DFT results

When Ru in Fm-3m (constant hydrostatic P = 4 GPa, tension ∥ [100], other σij relaxed, σ and ε referenced to the state under P alone) is calculated with r²SCAN (remark: past the first instability in r2SCAN), the spacing of the Ru-Ru neighbours stretched most by the load at 22.5% strain in tension is 2.922 Å, the spacing of the Ru-Ru neighbours stretched most by the load at 25% strain in tension is 2.954 Å, the spacing of the Ru-Ru neighbours stretched most by the load at 27.5% strain in tension is 2.987 Å, the spacing of the Ru-Ru neighbours stretched most by the load at 30% strain in tension is 3.020 Å and the spacing of the Ru-Ru neighbours stretched most by the load at 32.5% strain in tension is 3.054 Å.